DFT results

Mg6TeSeO12 [R-3] was studied in DFT-PBEsol, where its static dielectric constant κ equals 9.4.
A (110) film of K (about 11 Å thick, with Cs for the outermost K) was studied in PBEsol+D3, where its work function φ equals 2.22 eV.
A neutral Te self-interstitial in Pb4SnS4Te [Cm, #8] (pure-element reservoirs, 30-atom supercell) was studied in PW91 (remark: doubtful: it includes the strain energy of another functional's geometry), where its formation energy equals 3.53 eV.
A (100) slab of rutile-type zirconium oxide (9.8 Å slab) was studied in HSE06@PBE, where its E_vac − E_CBM equals 2.90 eV. Experimentally, ZrO2 (phase not stated) has an electron affinity of 2.5 eV.
As substituting for Se in ordered CdSe0.5Te0.5 [P3m1, #156] (1 out of 9) was studied in DFT (LDA), where its substitutional energy equals 1.62 eV.
The (100) surface of InAl2PAs2 [Imm2] (6.1 Å film) was studied in HSE06@PBE, where its calculated min. direct gap equals 1.350 eV.
A (001) slab of HfSnSe4 [I41/a, #88] (10.3 Å slab) was studied in DFT-PBEsol, where its work function φ equals 5.70 eV.
Within DFT (LDA), TiNbO4 [I-4m2, #119] is found to have a net magnetic moment μ of 0.00 μ_B/atom.
Within DFT-PBE, ordered Mg0.75Zn0.25SiN2 [R-3m, #166] is found to have a calculated energy band gap of 2.60 eV.
Te substituting for Cl in H4CoO2Cl2 [C2/m, #12] (25% Te-doped) was studied in DFT-PBEsol (remark: doubtful: it relaxed to a cell whose proportions differ from the given one's by over 8%), where its calculated largest E_g near the Fermi energy equals 1.275 eV and its calculated occupied-unoccupied gap equals 0.000 eV.
Within DFT-PBE, Zn substituting for Al (next to 8 Al, 1 Nb, 1 Ta and 2 Ti) in TiTaNbAl9 [Fmm2, #42] (1 out of 27) is found to have a substitutional energy of 0.37 eV.
Within HSE06+D3(BJ), Ga6AlAs6Sb [P1, #1] is found to have a calculated largest E_g near the Fermi energy of 1.181 eV and a calculated occupied-unoccupied gap of 1.181 eV.
Within optB88-vdW, a neutral Si vacancy defect (site 4 of 4) in ordered Hf0.25Ti0.75Si [Pm, #6] (32-atom supercell) is found to have a DOS near E_F (about ±0.4 eV) of 0.521 states/eV per atom.
Li3AlGa2S3Se3 [Cm] was studied in MACE-MPA-0 (machine-learned potential), where its V/N equals 17.9 Å^3/atom.
Neutral Hg on the Zn site in Hg2ZnS2Se [P3m1, #156] (pure-element reservoirs, 24-atom supercell) was studied in DFT-PBE, where its formation energy equals 0.95 eV.
Within r²SCANh, theta-aluminium oxide [C2/m, #12] is found to have a calculated largest E_g near the Fermi energy of 6.173 eV and a calculated occupied-unoccupied gap of 6.173 eV. When Al2O3 (C2/m) is measured, the band gap is 7.4 eV (θ).
Within DFT-PBE, a (110) slab of 3C-carborundum (H-terminated 6.2 Å slab) is found to have an E_vac − E_CBM of 2.71 eV.
Within DFT-PBE, ordered ZnGa0.5Al0.5InO4 [C2/m, #12] is found to have a calculated energy band gap of 1.73 eV.
Within DFT (LDA), ordered Ge1.5Si1.5N4 [Pm, #6] is found to have an E_form of -0.96 eV/atom.
Within BLYP+D3, Sb substituting for Se (site 4 of 4) in ordered GaSe0.5S0.5 [P3m1, #156] (1 out of 12) (remark: doubtful) is found to have a calculated largest E_g near the Fermi energy of 0.317 eV.
ordered In0.5Ga0.5P0.5As0.5 [P3m1, #156] was studied in PET-OMAD-S (machine-learned potential), where its V/N equals 24.1 Å^3/atom.
H4MgCdO4 [C2/m] was studied in PBE+D3(BJ), where its electron effective mass equals 0.37 m_0.
Within DFT-PBEsol, CdCu2SiSe4 [Pmn21, #31] is found to have an E_form of -0.36 eV/atom.
Ge substituting for Si in a sheet of SnSiTe (25% Ge-doped) was studied in DFT-PBEsol, where its DOS near E_F (about ±0.4 eV) equals 0.459 states/eV per atom.
Within DFT-r2SCAN, ordered Cs0.5Rb0.5Br0.5I0.5 [I4/mmm, #139] is found to have a calculated energy band gap of 4.31 eV.
Within PBEsol+D3(BJ), a sheet of InSbTe3 [R3m] (3 layers) is found to have a calculated energy band gap of 0.00 eV.
Within DFT-PBEsol, the (001) surface of ZrS [P4/nmm] (5.4 Å film) is found to have a work function φ of 3.31 eV.
An ultrathin sheet of ordered PtSe0.25S1.75 [P3m1, #156] (2 layers thick) was studied in DFT (LDA) (remark: doubtful), where its E_vac − E_CBM equals 5.20 eV.
Within DFT-r2SCAN, ordered Mg0.5Zn0.5HfO3 [R3, #146] is found to have a hole effective mass (harmonic mean over directions) of 1.635 m_0 and an E_mix (ref. ZnHfO3 and MgHfO3, both R3c) of 0.310 meV/atom.
ordered Al0.875Ga0.125P0.25As0.75 [Imm2, #44] was studied in GFN1-xTB (tight binding), where its isotropic shear modulus μ (Hill approximation) equals 30.58 GPa, its aggregate Young's modulus Y (VRH) equals 79.61 GPa, its highest zone-center phonon frequency of the computed cell equals 389.5 cm^-1 and its E_mix (ref. Ga4PAs3 and Al4PAs3, both Amm2) equals -14.64 meV/atom.
A (100) slab of BaZnAsF [P4/nmm, #129] (4.2 Å slab) was studied in HSE06@PBE, where its calculated min. direct gap equals 1.746 eV.
The (111) surface of L12 LaPd3 [Pm-3m] (9.6 Å film) was studied in DFT-PBEsol, where its surface formation energy equals 1.31 J/m^2.